Computed values

Calculations on As substituting for Sn in A15 V3Sn [Pm-3n] (1 in 8) with HSE06 (remark: doubtful: it includes the strain energy of another functional's geometry) yield a ΔE_sub of -1.85 eV. With r²SCAN+SOC, we obtain for a tantalum atom occupying a germanium lattice site in beta-MoGe2 [I4/mmm, No. 139] (1 of 18 replaced) (remark: doubtful: it includes the strain energy of another functional's geometry) a ΔE_sub of 1.11 eV.